Calculated properties

r2SCAN predicts that the CoPtNi₂ (100) surface (I4/mmm, no. 139) (7.2 Å thin film) has a density of states within about 0.2 eV of the Fermi level of 1.085 states/eV per atom, a spin polarisation near the Fermi level of -72.42 % and a largest spin moment on one atom of 2.109 μB.
PBEsol gives the CaPd₃Au₂ (0001) surface (R3̄m, no. 166) (21.0 Å thin film) a density of states within about 0.2 eV of the Fermi level of 0.546 states/eV per atom.
HSE06 predicts that the Y₂SnC (101̄0) surface (P6₃/mmc, no. 194) (6.2 Å thin film) has a density of states within about 0.2 eV of the Fermi level of 0.632 states/eV per atom.
MS0 predicts that the LaCoPO (100) surface (P4/nmm, no. 129) (9.7 Å thin film) has a density of states within about 0.2 eV of the Fermi level of 0.160 states/eV per atom, a spin polarisation near the Fermi level of 0.67 % and a largest spin moment on one atom of 0.615 μB.